First-principles data

CaWO4 (space group I41/a), +3.38% shear strain between [110] and [001]
functional: HSE06
lowest Γ-point phonon frequency excluding acoustic modes (imaginary reported as negative): 83.72 cm⁻¹

Zn2SnGeP4 (space group I-4)
functional: PBEsol
lowest Γ-point phonon frequency excluding acoustic modes (imaginary reported as negative): 85.69 cm⁻¹

Fe2AlSi (space group P4/mmm), -2.4% biaxial strain in the (100) plane
functional: MACE-MPA-0 (machine-learned potential)
lowest Γ-point phonon frequency excluding acoustic modes (imaginary reported as negative): 206.8 cm⁻¹

NaTlCdSe2 (space group C2/m), in the NaTlCdTe2 lattice
functional: PBEsol
lowest Γ-point phonon frequency excluding acoustic modes (imaginary reported as negative): 22.29 cm⁻¹

BaWF6 (space group Fm-3m), +2% [001] uniaxial strain
functional: SevenNet-l3i5 (machine-learned potential)
lowest Γ-point phonon frequency excluding acoustic modes (imaginary reported as negative): 24.29 cm⁻¹

Ga4InAs5 (space group I-4m2)
functional: HSE06
lowest Γ-point phonon frequency excluding acoustic modes (imaginary reported as negative): 53.40 cm⁻¹

ScPtP (space group P-6m2)
functional: HSE06
lowest Γ-point phonon frequency excluding acoustic modes (imaginary reported as negative): 66.29 cm⁻¹

B4PAs2Sb (space group R3m), +0.5% (11-20) biaxial strain
functional: PBEsol
lowest Γ-point phonon frequency excluding acoustic modes (imaginary reported as negative): 89.67 cm⁻¹

HgAsAlSeTe3 (space group P1)
functional: PBEsol
lowest Γ-point phonon frequency excluding acoustic modes (imaginary reported as negative): 37.82 cm⁻¹

InBiO4 (space group P2/c)
functional: MACE-MPA-0 (machine-learned potential)
lowest Γ-point phonon frequency excluding acoustic modes (imaginary reported as negative): 94.87 cm⁻¹

VPdGeSi (space group Pmn2_1), in the HfPdGeSi lattice
functional: PET-OMat-S (machine-learned potential)
lowest Γ-point phonon frequency excluding acoustic modes (imaginary reported as negative): 80.35 cm⁻¹

In3Bi2 (space group P-3m1), in the In3Sb2 lattice
functional: HSE06
lowest Γ-point phonon frequency excluding acoustic modes (imaginary reported as negative): 42.17 cm⁻¹